Computed values

[DFT (PBEsol)] Ni4AgAuSn2 (space group R3m): mean atomic volume = 14.5 A^3/atom
[PET-OMat-S (machine-learned potential)] In4GaSb2As3 (space group R3m): mean atomic volume = 31.1 A^3/atom
[MACE-MPA-0 (machine-learned potential)] TiCoPtAl intermetallic (space group P4mm): mean atomic volume = 13.9 A^3/atom
[Stillinger-Weber (force field)] Hg2SSe (space group P3m1), +1% uniaxial strain along [0001]: mean atomic volume = 26.7 A^3/atom